Within r2SCAN+SOC, a substitutional yttrium impurity at the lanthanum site in orthorhombic La₂Zn₄GaAl₃ (space group C222) (1-in-6 replacement) (remark: doubtful: it includes the strain energy of another functional's geometry) is found to have a ΔE_sub of 0.35 eV.